First-principles data

When interstitial Al in 2H-MoTe2 (P63/mmc) is calculated with DD-RSH-CAM (remark: a lower state may be missing; a further charge may be stable; this method missed its lab check), the lowest stable charge is 0.00 e.
We ran HSE06 hybrid DFT on Gd on Si's site in Si2CN4 (Aea2) (remark: not checked against measurements) and found that its lowest stable charge is -1 e.
When rhenium replacing molybdenum in 2H-MoSe$_2$ is calculated with r2SCAN+rVV10 with HSE06 band edges (remark: a charge may not be stable), the lowest stable charge is -1 e.
When arsenic replacing nitrogen in ordered In$_{0.125}$Al$_{0.875}$N (Cm, monoclinic) (alloy with ordered site occupancy, 2a crystallographic site with 4 adjacent aluminum atoms, 1.94 Å away on average) is calculated with r2SCAN with HSE06 band edges (remark: a further charge may be stable), the lowest stable charge is 0.00 e.
When hafnium replacing carbon in 3C-CSi is calculated with HSE06 hybrid DFT, the lowest stable charge is 0.00 e.
When interstitial hydrogen in wurtzite CdSe is calculated with r2SCAN+rVV10 with HSE06 band edges (remark: a charge may not be stable), the lowest stable charge is -1 e.
We ran HSE06 hybrid DFT on titanium replacing aluminum in Al$_7$BN$_8$ (Cm, monoclinic) (ordered compound, not a random alloy, Wyckoff site 4b, 4 × N at d$_{avg}$ = 1.90 Å) (remark: the carriers may be the host's own; a charge may not be stable; this method missed its lab check) and found that its lowest stable charge is -2 e.
When interstitial fluorine in normal spinel Al$_2$MgO$_4$ is calculated with HSE06 hybrid DFT (remark: a lower state may be missing; a further charge may be stable; this method missed its lab check), the lowest stable charge is -1 e.
We ran r2SCAN+rVV10 with HSE06 band edges on N on Sb's site in AlSb (F-43m) (remark: a charge may not be stable) and found that its lowest stable charge is -2 e.
We ran DD-RSH-CAM on gadolinium replacing hafnium in ordered Hf$_{0.5}$Zr$_{0.5}$O$_2$ (Cmmm, orthorhombic) (remark: a lower state may be missing; a further charge may be stable; this method missed its lab check) and found that its lowest stable charge is -1 e.
When interstitial chromium in ordered In$_{0.75}$Al$_{0.25}$As (P-43m, cubic) (ordered phase of the alloy) is calculated with HSE06 hybrid DFT (remark: a lower state may be missing; a further charge may be stable; this method missed its lab check), the lowest stable charge is 0.00 e.
When nitrogen replacing oxygen in MgO (Fm-3m, cubic) is calculated with HSE06 hybrid DFT (remark: not checked against measurements), the lowest stable charge is -1 e.
When interstitial nickel in wurtzite BeO is calculated with r2SCAN with HSE06 band edges (remark: a lower state may be missing; a further charge may be stable), the lowest stable charge is -2 e.
When cerium replacing yttrium in cubic O$_3$Y$_2$ (site 8a, first coordination shell 6 × O, average site–O distance 2.28 Å) is calculated with r2SCAN with HSE06 band edges (remark: the carriers may be the host's own; a charge may not be stable; not checked against measurements), the lowest stable charge is -1 e.
When silver replacing hafnium in o-HfO$_2$ (Pca2$_1$, orthorhombic) is calculated with DD-RSH-CAM, the lowest stable charge is -3 e.
When interstitial silicon in wurtzite CdS (P6$_3$mc, hexagonal) is calculated with r2SCAN+rVV10 with HSE06 band edges (remark: a further charge may be stable; a lower state may be missing), the lowest stable charge is 0.00 e.
When interstitial aluminum in LiNbO3-type LiO$_3$Ta is calculated with r2SCAN with HSE06 band edges (remark: a lower state may be missing; a further charge may be stable), the lowest stable charge is 1 e.
When cadmium replacing germanium in ordered Ge$_{0.25}$Si$_{0.75}$ (P-4m2, tetragonal) (ordered phase of the alloy) is calculated with r2SCAN with HSE06 band edges (remark: a charge may not be stable; a further charge may be stable; this method missed its lab check), the lowest stable charge is -2 e.
When titanium replacing zinc in cubic SeZn is calculated with DD-RSH-CAM (remark: this method missed its lab check), the lowest stable charge is 0.00 e.
When interstitial nickel in α-AlF$_3$ is calculated with DD-RSH-CAM (remark: a lower state may be missing; this method missed its lab check), the lowest stable charge is -2 e.
We ran DD-RSH-CAM on interstitial argon in hexagonal La$_2$O$_3$ (remark: the carriers may be the host's own; a lower state may be missing; a further charge may be stable; this method missed its lab check) and found that its lowest stable charge is 0.00 e.
When boron replacing germanium in α-quartz GeO$_2$ (P3$_1$21, trigonal) is calculated with DD-RSH-CAM (remark: this method missed its lab check), the lowest stable charge is -1 e.
When interstitial F in Ta3N5 (Cmcm) is calculated with r2SCAN with HSE06 band edges (remark: a lower state may be missing; a further charge may be stable), the lowest stable charge is -1 e.
When silicon replacing oxygen in monoclinic O$_2$Zr (P2$_1$/c, monoclinic) (Wyckoff position 4e, coordinated by 3 Zr and 1 O at an average distance of 2.21 Å) is calculated with HSE06 hybrid DFT (remark: a charge may not be stable), the lowest stable charge is -4 e.
When Sn on S's site in 2H-WS2 (P63/mmc) is calculated with DD-RSH-CAM, the lowest stable charge is -2 e.
We ran r2SCAN with HSE06 band edges on N on Si's site in beta-MoSi2 (P6222) (remark: a charge may not be stable; a further charge may be stable; this method missed its lab check) and found that its lowest stable charge is -5 e.
When F on S's site in 3R-MoS2 (R3m) (on the 3a site with 3 Mo neighbours at a mean 2.40 Å) is calculated with HSE06 hybrid DFT (remark: a charge may not be stable; this method missed its lab check), the lowest stable charge is -1 e.
We ran DD-RSH-CAM on interstitial tantalum in cubic AsB (F-43m, cubic) (remark: a lower state may be missing; this method missed its lab check) and found that its lowest stable charge is -1 e.
We ran r2SCAN with HSE06 band edges on boron replacing nitrogen in sinoite (N$_2$OSi$_2$) (remark: a further charge may be stable) and found that its lowest stable charge is -2 e.
When zinc replacing niobium in ferroelectric LiNbO$_3$ is calculated with HSE06 hybrid DFT (remark: a charge may not be stable; a further charge may be stable), the lowest stable charge is -3 e.
When interstitial Au in α-quartz SiO2 (P3221) is calculated with DD-RSH-CAM (remark: a lower state may be missing; this method missed its lab check), the lowest stable charge is -1 e.
We ran DD-RSH-CAM on chromium replacing titanium in tetragonal O$_3$PbTi (P4mm, tetragonal) (remark: a further charge may be stable; this method missed its lab check) and found that its lowest stable charge is -1 e.